DFT results

polar orthorhombic (Pca21) Hf0.5Zr0.5O2 with Be on 6.25% of the cation sites and compensating vacancies on 3.12% of the O sites, stress-free, one quasi-random Hf15Zr15Be2O62 cell, uniform polarization reversal with oxygen crossing the cation planes, through Pbcm by r2SCAN+rVV10 → mean travel of the anions relative to the cations 0.751 Å, effective charge of an anion over its travel -1.97 e
a-Si3N4 with 4.3 NH2 sites and 4.3 NH sites per nm² of surface, surface N atom (bonded to 3 H and Si; donating an H bond to N; 0.8 Å below the adsorbate-free surface's top heavy atom) beside intact adsorbed SiCl4, surface coverage 0.86 nm⁻² by HSE06 ΔSCF on r2SCAN+rVV10 geometries (remark: its lab check passed, but had no case like this; one small patch, and a learned potential made the glass; the surface is metastable, as it has a lower form; a bond of the surface opens) → core-level N 1s binding energy (from the vacuum level of the adsorbate-free surface, calibrated to one measured line) 404.37 eV, core-level N 1s binding-energy shift (relative to the substrate's own line) 3.30 eV
indium zinc oxide (amorphous, 1 In per 1 Zn), O atom (bonded to 3 In and 1 Zn; to 2 In and 2 Zn without the defect; 3.47 Å from the defect) at an O vacancy (charge 0; the missing O was bonded to 2 In and 1 Zn; nearest metals In at 1.7 Å, Zn at 2.0 Å, In at 2.2 Å, In at 3.1 Å and Zn at 3.8 Å) by LAK on r2SCAN geometries (remark: such values missed their lab check; a learned potential made the glass) → quadrupole coupling C_Q of ¹⁷O -1.80 MHz
solid C6H18Ge2S (SMILES [CH3][Ge]([CH3])([CH3])[S][Ge]([CH3])([CH3])[CH3]), hypothetical molecular crystal built by substitution into the Si analogue's structure, C2/c, 2 f.u. per primitive cell by rev-vdW-DF2 (remark: this method missed its lab check on differences between like compounds) → change in zero-point energy on sublimation -3.1 kJ/mol
amorphous Ta2O5 film surface with an areal OH density of 4.7/nm², reaction O-H* + Hf(NMe2)4 → O-Hf(NMe2)3* + HNMe2 (Hf(NMe2)4 = tetrakis(dimethylamido)hafnium) at a full inhibitor layer of trimethoxy(propyl)silane (bound by Si(nPr)(OMe)3 + H* → SiC5H13O2* + CH4O; 1.6 per nm²), less one molecule per cell,, 1.27 nm² periodic slab, gas held at 10 Pa by transition-state theory on rev-vdW-DF2//r2SCAN+rVV10 (remark: not checked against measurements; a higher saddle may lie on the way; an unconfirmed saddle; one patch of a glass that a learned potential made; the slab has a lower form; with estimated vibrations) → log10 of the net rate per site in s⁻¹, ignoring competing reactions (150 °C) 3.4, log10 of the net rate per site in s⁻¹, ignoring competing reactions (250 °C) 1.6, log10 of the net rate per site in s⁻¹, ignoring competing reactions (350 °C) 0.2
Ge(100)-2×1 with the dangling bond of every dimer atom saturated by one H, etch step (*Ge)2(*GeH)GeF + H2O(g) → (*Ge)2GeF(OH) + *GeH2 (H2O breaking the Ge-Ge dimer bond), A_cell = 1.28 nm² by HSE06-D3(BJ)//r2SCAN+rVV10 (remark: r2SCAN+rVV10 missed its lab check on barriers) → activation barrier (from the adsorbed state) 1.11 eV, transition-state energy (relative to the separated reactants) 0.78 eV, reverse barrier 0.96 eV
Pd on Mo's site in free-standing monolayer 2H-MoTe2 by DFT-HSE06 (remark: the spin is unsure; such sites, shapes and spins missed their lab check) → net spin moment (charge +1) 3 μB
Si-I, aluminum–aluminum defect pair (Al_{Si}–Al_{Si}), charge -1, spin 1/2, about D3d symmetry, nucleus: Si with 4 Si at 2.34 to 2.36 Å, 3.89 Å from the atom with the most spin, mean of 12 alike by PBEsol on HSE06 geometries (remark: the isotropic part lacks core polarization) → isotropic ²⁹Si hyperfine coupling a 0.81 MHz, axial ²⁹Si hyperfine coupling b (A∥ = a + 2b) 0.17 MHz
InGaZnO4 in a low-density amorphous state at 5.53 g/cm³, In atom (bonded to 4 O; to 5 O without the defect; 2.49 Å from the defect) at an O vacancy (charge 0; the missing O was bonded to 4 In; nearest metals In at 2.0 Å, In at 2.1 Å, In at 2.5 Å, In at 2.5 Å and Ga at 3.5 Å) by DFT-r2SCAN (remark: such values missed their lab check, which had only other elements; a learned potential made the glass) → quadrupole coupling C_Q of ¹¹⁵In 283 MHz, field-gradient asymmetry η 0.23
polar orthorhombic ZrO2, zirconium-site silicon (Si_{Zr}), μ_i = μ_i(pure element) for every species by r2SCAN with HSE06 band edges (remark: not checked against measurements) → formation energy with Fermi level in mid gap 4.61 eV, most stable charge with Fermi level in mid gap 0.00 e
reaction W((CH3)3CN)2(N(CH3)2)2(g) + 5 SiH2Cl2(g) → WSi2(s) + 2 CH3C(CH2)CH3(g) + 2 CH3NCH2(g) + 3 SiCl2(g) + 2 H2(g) + 4 HCl(g) + 2 NH3(g) by rev-vdW-DF2 (remark: this method missed its lab check, putting depositions too far uphill) → electronic reaction energy 8.70 eV, reaction free energy with each gas at 1 bar (200 °C) 2.02 eV, reaction free energy with each gas at 1 bar (300 °C) 0.73 eV, reaction free energy with each gas at 1 bar (400 °C) -0.56 eV
dried amorphous SiO2 with 1.4 × 10¹⁴ free OH/cm² and strained, exposed surface Si, reaction O-H* + GeCl4 → O-GeCl3* + HCl, 1.45 nm² periodic slab, gas held at 10 Pa by transition-state theory on ωB97M-V//r2SCAN+rVV10 (remark: r2SCAN+rVV10 missed its lab check on sticking probabilities; one patch of a glass that a learned potential made; the slab has a lower form) → log10 of the net rate per site in s⁻¹, ignoring competing reactions (150 °C) -7.8, log10 of the net rate per site in s⁻¹, ignoring competing reactions (250 °C) -6.4, log10 of the net rate per site in s⁻¹, ignoring competing reactions (350 °C) -5.4, log10 of the net rate per site in s⁻¹, ignoring competing reactions (450 °C) -4.7
pyridine(ads) on the bare (110) facet of Ta, not dissociated, surface concentration 0.81E14 cm-2 by r2SCAN+rVV10 → deformation energy of the surface 0.33 eV, deformation energy of the adsorbate 4.07 eV, interaction energy of the deformed adsorbate and surface -8.43 eV, nonlocal dispersion term of the adsorption energy -0.64 eV
isolated neutral Co–Cu diatomic system, interaction energy as a fraction of the bare internuclear repulsion, lowest state identified by scalar-relativistic r2SCAN (remark: not checked against measurements; r2SCAN's free Co atom has a configuration that isn't the lowest in CCSD(T)) → screening function (0.9 Å apart) 0.0104, screening function (1 Å apart) 0.00695, screening function (1.1 Å apart) 0.00460, screening function (1.2 Å apart) 0.00304, screening function (1.3 Å apart) 0.00201, screening function (1.4 Å apart) 0.00127
an adlayer of CO on Si-terminated IrSi(011) (axes b < a < c), 1.57 nm² cell by optB88-vdW//rev-vdW-DF2 (remark: not checked against measurements) → mean adsorption energy per adsorbate (negative if bound) (0.6 per nm²) -1.44 eV, mean adsorption energy per adsorbate (negative if bound) (2.5 per nm²) -1.39 eV, mean adsorption energy per adsorbate (negative if bound) (5.1 per nm²) -1.40 eV, mean adsorption energy per adsorbate (negative if bound) (10.2 per nm²) -1.07 eV, mean adsorption energy per adsorbate (negative if bound) (12.7 per nm²) -0.80 eV
gas-phase reaction ZrCp2Br2 → ZrCp2Br + Br by r2SCAN-D4//PBE0-D3(BJ) (remark: not checked against measurements) → bond dissociation enthalpy at 298 K 359.2 kJ/mol
Al1 Mg1 Si1 [Pnma, no. 62] by r2SCAN + Boltzmann transport (remark: this method missed its lab check) → electron mean free path at 295 K, as ρλ over the phonon-limited resistivity (along a) 10.8 nm, electron mean free path at 295 K, as ρλ over the phonon-limited resistivity (along b) 12.4 nm, electron mean free path at 295 K, as ρλ over the phonon-limited resistivity (along c) 12.2 nm, current-weighted electron mean free path at 295 K (along a) 11.9 nm, current-weighted electron mean free path at 295 K (along b) 13.2 nm, current-weighted electron mean free path at 295 K (along c) 13.4 nm
reaction Ru(dmbd)(CO)3(g) + 6 HCOOH(g) → Ru(s) + 15 CO(g) + 11 H2(g), dmbd: 2,3-dimethylbutadiene by CCSD(T) with measured sublimation enthalpies → reaction enthalpy at 298 K 10.89 eV
single Au atom on freestanding monolayer h-BN with a divacancy by rev-vdW-DF2 on r2SCAN+rVV10 geometries (remark: not checked against measurements; leaving the opening costs more) → barrier to pass through the sheet from where it lands 0.16 eV
gaseous RhH(CO)⁻, doublet, anion of: carbonylhydridorhodium by ωB97X-D3(BJ) → Rh-H distance 1.747 Å, Rh-C distance 1.831 Å, C-Rh-H angle 180 degrees
clean Si(001)-(2×1), reaction Sb (adatom) + Si (top layer) → Sb (top layer) + Si (adatom) (an adatom's exchange into the top layer), in-plane supercell area 2.36 nm² by r2SCAN+rVV10 (remark: not checked against measurements; a bare dimer is flat rather than buckled in some state; other bonds change too) → reaction energy 0.19 eV
amorphous mixed oxide of indium, gallium and zinc in the atomic proportions 2:1:2, O atom (bonded to 3 In and 1 Zn; 2.85 Å from the defect) at an O vacancy holding one H (charge +1; as H on metal; the missing O was bonded to 2 In, 1 Ga and 1 Zn; nearest metals Zn at 1.9 Å, In at 2.2 Å, Ga at 2.4 Å, In at 2.6 Å and Zn at 3.1 Å) by LAK on r2SCAN geometries (remark: such values missed their lab check; a learned potential made the glass) → quadrupole coupling C_Q of ¹⁷O 2.91 MHz
bare W(110) slab, reaction [S]* + HfCp(NMe2)3 → NMe2* + [S]Hf(C5H5)(NMe2)2* (HfCp(NMe2)3 = (cyclopentadienyl)tris(dimethylamido)hafnium) at a full inhibitor layer of butanethiol (bound by BuSH → C4H9* + S* + ½ H2; 2.7 per nm²), in-plane cell area 1.48 nm² by rev-vdW-DF2//r2SCAN+rVV10 (remark: not checked against measurements; from a constrained structure, not a true saddle) → transition-state energy (relative to the separated reactants) 1.38 eV, activation barrier (from the adsorbed state) 2.19 eV
a single Ru adatom at an A step (with a square microfacet) of Ir(111) by r2SCAN+rVV10 (remark: functionals disagree on its spin) → energy at the step's foot relative to the terrace -1.497 eV